At the GGA-PBEsol level, Sc6Fe3Zn3BC2 [C2/m] shows a heat of formation of -0.39 eV atom⁻¹.
At the optB88-vdW level, cubic KRbTeZn [F-43m] shows a heat of formation of -0.71 eV atom⁻¹.
At the r2SCAN+rVV10 level, AuNiSn [P-62m] shows a heat of formation of 0.07 eV atom⁻¹.
At the GGA-PBEsol level, tetragonal CoFe2 [I4/mmm] shows a heat of formation of -0.02 eV atom⁻¹.
At the PET-MAD-S 1.6 (machine-learned potential) level, orthorhombic Ge3Y [Cmcm] shows a heat of formation of -0.47 eV atom⁻¹.
According to r2SCAN meta-GGA, rhombohedral TaTi3V6W2 [R-3m] (R-3m-ordered, unlike-pair fraction 50%) has a heat of formation of 0.00 eV atom⁻¹.
According to r2SCAN meta-GGA, Na3Ba3As2Bi [P-62m] has a heat of formation of -1.04 eV atom⁻¹.
At the GGA-PBEsol level, orthorhombic CaN3Os [Cmcm] shows a heat of formation of -0.18 eV atom⁻¹.
At the PET-OMat-S (machine-learned potential) level, cubic In2Zn [Fm-3m] shows a heat of formation of 0.03 eV atom⁻¹.
According to HSE06 hybrid DFT, YHgPb [P63mc] has a heat of formation of -0.41 eV atom⁻¹.
At the SevenNet-0 (machine-learned potential) level, orthorhombic OS2Sc6Se6 [Imm2] shows a heat of formation of -1.66 eV atom⁻¹.
According to OFR2, orthorhombic AgLiSc2 [Cmcm] (remark: doubtful: it includes the strain energy of another functional's geometry) has a heat of formation of -0.06 eV atom⁻¹.
At the r2SCAN meta-GGA level, tetragonal MgPt9Zr2 [P4/mmm] shows a heat of formation of -0.99 eV atom⁻¹.
According to BEEF-vdW, MoCo2PtSi5 [Cm] (remark: doubtful: it includes the strain energy of another functional's geometry) has a heat of formation of -0.31 eV atom⁻¹.
According to r2SCAN meta-GGA, rhombohedral Hf3Sb2 [R-3m] has a heat of formation of -0.39 eV atom⁻¹.
At the GGA-PBEsol level, monoclinic AuCl4Na5 [C2/m] shows a heat of formation of -1.44 eV atom⁻¹.
At the vdW-DF2 level, orthorhombic Co4FeNiPt6 [Pmm2] (remark: doubtful: it includes the strain energy of another functional's geometry) shows a heat of formation of 0.06 eV atom⁻¹.
According to MACE-MPA-0 (machine-learned potential), trigonal AsO6SrTa [P312] has a heat of formation of -2.52 eV atom⁻¹.
According to r2SCAN meta-GGA, orthorhombic B5Bi2PSb2 [Imm2] has a heat of formation of 0.46 eV atom⁻¹.
According to r2SCAN meta-GGA, SrHfTeO6 [P312] has a heat of formation of -2.65 eV atom⁻¹.
According to SevenNet-0 (machine-learned potential), tetragonal CrIr2 [I4/mmm] has a heat of formation of -0.26 eV atom⁻¹.
At the GGA-PBEsol level, LaHfNO2 [Pmma] shows a heat of formation of -2.86 eV atom⁻¹.
According to MACE-MPA-0 (machine-learned potential), tetragonal Cu2MnNi5 [I4/mmm] has a heat of formation of -0.04 eV atom⁻¹.
At the SevenNet-0 (machine-learned potential) level, NdSBr [P4/nmm] shows a heat of formation of -1.87 eV atom⁻¹.
According to RPA@PBEsol, tetragonal Co2FeRh [P4/mmm] (remark: doubtful: it includes the strain energy of another functional's geometry) has a heat of formation of -0.01 eV atom⁻¹.
According to MS2, orthorhombic InMoO4 [Cmmm] (remark: doubtful: it includes the strain energy of another functional's geometry) has a heat of formation of -1.88 eV atom⁻¹.
At the SevenNet-0 (machine-learned potential) level, rhombohedral GaNiRu2Y4 [R-3m] shows a heat of formation of -0.42 eV atom⁻¹.
According to r2SCAN meta-GGA, Ba2TiNbO6 [P4/mmm] has a heat of formation of -3.33 eV atom⁻¹.
At the r2SCAN meta-GGA level, WRhNiAg [P4mm] (remark: doubtful: it includes the strain energy of another functional's geometry) shows a heat of formation of 0.33 eV atom⁻¹.
According to GGA-PBEsol, hexagonal Co2Hf3Ni3 [P-62m] has a heat of formation of -0.41 eV atom⁻¹.
At the r2SCAN+D3(BJ)-ATM level, trigonal Ba3OS2 [P-3m1] (P-3m1-ordered, unlike-pair fraction 17%) shows a heat of formation of -2.54 eV atom⁻¹.
At the rev-vdW-DF2 level, Nb3TeI7 [P3m1] shows a heat of formation of -0.85 eV atom⁻¹.